Calculated properties

MoMnGaN (P-3m1), neutral Mn-on-Ga antisite, 32-atom cell by HSE12 → net spin moment of the cell 31.26 μB, largest spin moment on one atom 4.188 μB